1. dissociation of adsorbed MoH2 into adsorbed MoH and H on Mo(110): RPBE//rev-vdW-DF2 (remark: this method puts whole depositions too far uphill) reaction energy (each species adsorbed separately) 0.01 eV
2. the reaction CF2CO* → CFCO* + F* on Ru(0001): r2SCAN+rVV10//rev-vdW-DF2 (remark: not checked against measurements) reaction energy (each species adsorbed separately) -0.80 eV